Calculated properties

Sn in place of Si at the interface of C49-TiSi2(010) on Si(001), 1.69×10¹⁴ per cm²; DFT (r2SCAN) (remark: the contact is strongly strained; an idealized interface; this method failed its lab check); ΔE vs. main interface site (Si site, Si interior) 0.35 eV; E(Si site, 6th atomic layer of Si) − E(main interface site) 0.34 eV; ΔE (substituting for Si in Si atomic layer 3, relative to the main interface site) 0.14 eV; E(Si site, 2nd atomic layer of Si) − E(main interface site) 0.14 eV; relative energy when substituting for Si in the first Si atomic layer (main interface site = 0) 0.00 eV; energy difference between the substitutional Si site in the first atomic layer of C49-TiSi2 and the main interface site (former minus latter) 0.07 eV
Os on CdSe(000-1); DFT (r2SCAN); interfacial energy per unit area (γ_int) 1.75 J/m²
Pm-3m VTc(100)/I4/mmm Sr4As2O(001); r2SCAN+rVV10; shortest interatomic distance across the interface 2.58 Å; interface dipole 1.74 eV
I4/mcm Ta2Ni(211) on R-3m KPrO2(10-14); r2SCAN+rVV10 (remark: this method failed a lab check: work of separation); work of interfacial separation 1.58 J/m²
V3Pt in contact with GaN(000-1); r2SCAN with HSE06 band edges (remark: this method failed its lab check); n-type Schottky barrier 1.04 eV; p-type Schottky barrier 2.11 eV
Aea2 Si2CN4(100)/I-42d SiO2(110); r2SCAN+rVV10; shortest interatomic distance across the interface 1.62 Å
Se_Si substitutional impurity at the ScSi(010)∥Si(001) interface, 1.69·10¹⁴ at./cm²; DFT (r2SCAN) (remark: the Fermi level reaches a band edge; a lone dopant may differ; an idealized interface; this method failed its lab check); change in the conduction-band Schottky barrier with dopant segregation (doped − undoped) 0.04 eV
Pm-3m SrTiO3(100) on Fm-3m MgO(100); r2SCAN+rVV10 with HSE06 band edges; VBM of the film relative to the substrate -0.43 eV; CBM of the film relative to the substrate -3.78 eV; vs experiment: the interface of MgO with SrTiO3: valence band offset = 0 eV (in size)
WSi2 in contact with Si(100), with interfacial Pt; DFT (r2SCAN); interfacial energy per unit area (γ_int) 1.44 J/m²
crystalline Ru3Hf on a HfO2 substrate; DFT (r2SCAN) (remark: a learned potential made the glass); Φm,vac (separated metal slab) 4.103 eV; unrelaxed work of separation 3.081 J/m²
Fm-3m Co2FeAl(100) on P4/nmm BaHfN2(001); r2SCAN+rVV10 (remark: this method failed a lab check: work of separation); work of interfacial separation 1.62 J/m²
Pm-3n Nb3Sn(110)/I-42d CuInTe2(110); r2SCAN+rVV10; shortest interatomic distance across the interface 2.60 Å; interface dipole -0.97 eV
phosphorus replacing silicon at the interface of C54 TiSi2(311) on Si(111), 1.3·10¹⁴ at./cm²; DFT (r2SCAN) (remark: an idealized interface; this method failed its lab check); change in the conduction-band Schottky barrier with dopant segregation (doped − undoped) -0.05 eV
interface between Zn0.6Dy0.4O0.87N0.22 and Ge; r2SCAN with hybrid band edges (remark: a learned potential made the glass; this method failed its lab check; 4f levels left out); CBM of the insulator relative to the semiconductor 0.892 eV; VBM of the semiconductor relative to the insulator 1.624 eV
Fm-3m Pt(111) deposited on R-3m Bi2Se3(0001); r2SCAN+rVV10 with HSE06 band edges (remark: this method failed a lab check: a barrier's change between two metals on one substrate); p-type Schottky barrier 0.85 eV
Fm-3m ZrN(100) on R3m MoS2(0001); r2SCAN+rVV10 (remark: this method failed a lab check: work of separation); work of interfacial separation 1.02 J/m²
Pm-3m YPd3(100)/Fm-3m GeTe(100); r2SCAN+rVV10 (remark: this method failed a lab check: work of separation); work of interfacial separation 2.22 J/m²
β-Al1.5In0.5O3/β-In0.25Ga1.75O3 interface, strained to β-Al1.5In0.5O3 (001); a dielectric-dependent hybrid+SOC (remark: this method failed a lab check: barrier for holes); VBM of the first layer relative to the second layer -0.295 eV
Fm-3m CaF2(111) on Fd-3m Ge(111); r2SCAN+rVV10; shortest interatomic distance across the interface 3.33 Å
Al0.5625Ga0.4375Sb/InAs interface, strained to GaSb (001); HSE06+SOC; CBM of the second layer relative to the first layer -1.330 eV; VBM of the first layer relative to the second layer 0.360 eV; calculated band gap of the first layer 1.232 eV; calculated band gap of the second layer 0.263 eV
Mo3Ga in contact with c-BN(001); DFT (r2SCAN); interfacial energy per unit area (γ_int) 4.25 J/m²
GaS/ZrS3 bilayer; r2SCAN+rVV10 with HSE06 band edges (remark: this method failed a lab check: barrier for holes); VBM of the bottom layer relative to the top layer 0.201 eV
F-43m CdTe(110) on Fd-3m Ge(110); r2SCAN+rVV10; work of interfacial separation 0.89 J/m²; shortest interatomic distance across the interface 2.53 Å; interface dipole -0.48 eV
F-43m ScNiSb(110)/C2221 Y3TaO7(100); r2SCAN+rVV10 with HSE06 band edges; VBM of the film relative to the substrate 3.91 eV; CBM of the film relative to the substrate -0.79 eV
P63mc GaN(0001)A/Fm-3m CeO2(111); r2SCAN+rVV10; work of interfacial separation 1.86 J/m²; shortest interatomic distance across the interface 1.88 Å; interface dipole 0.82 eV
Cm AlGa3N4(010) [wurtzite (11-20)]/P-31m SrSb2O6(10-12); r2SCAN+rVV10; work of interfacial separation 1.84 J/m²; shortest interatomic distance across the interface 1.83 Å; interface dipole 0.68 eV
I4/mcm Mo2B(001)/Cmcm CaAg(001); r2SCAN+rVV10; work of interfacial separation 2.42 J/m²; shortest interatomic distance across the interface 2.79 Å; interfacial contact potential 1.80 eV
Ru(0001) deposited on polar orthorhombic hafnia-type HfO2(210); r2SCAN+rVV10 (remark: this method failed a lab check: a work of adhesion's change between two substrates); work of separation (WoS) 1.65 J/m²; work of adhesion (limited to the metal's work of cohesion) 1.65 J/m²; contact angle (CA) 119 degrees
P-3m1 HfTe2(0001) on Fm-3m NaH(100); r2SCAN+rVV10 with HSE06 band edges (remark: this method failed a lab check: a barrier's change between two metals on one substrate); n-type Schottky barrier 4.32 eV; p-type Schottky barrier 0.58 eV
crystalline PtW on an Al2O3 substrate, interfacial oxygen 4.5 nm⁻²; DFT (r2SCAN) (remark: a learned potential made the glass); Φm,vac (separated metal slab) 5.760 eV; unrelaxed work of separation 1.982 J/m²
amorphous Si0.8Zr0.2O2 on monolayer MoS2; dielectric-dependent PBE0 (remark: a learned potential made the glass; this method failed its lab check); calculated insulator band gap 8.981 eV
interstitial Na at the SiO2/Si0.5Ge0.5(001) interface, 1.62·10¹⁴ at./cm²; DFT (r2SCAN) (remark: a nearly equal site gives another shift; a lone dopant may differ; an idealized interface; this method failed its lab check); segregation energy from bulk Si0.5Ge0.5 -1.95 eV